| Compound | Case | Method | Remark | s contribution to the local spin moment in the PAW sphere [electrons] | p-projected spin density integrated over the atomic PAW sphere [electrons] | Spin-up minus spin-down d occupation in the atom's PAW sphere [electrons] |
|---|---|---|---|---|---|---|
| InGaZnO4 (amorphous, low density, 4.75 g/cm³) | In atom (neighbours O at 2.07, 2.08, 2.10, 2.17 and 2.24 Å; nearest metal Ga at 2.92 Å; 2.35 Å from the defect) at an O vacancy (charge +1; the missing O was bonded to 3 In; nearest metals In at 2.0 Å, In at 2.2 Å, In at 2.3 Å, Ga at 3.3 Å and Ga at 3.7 Å) | LAK on r2SCAN geometries | a learned potential made the glass; this form is never the stable one in HSE06 | 0.007 | 0.001 | 0.003 |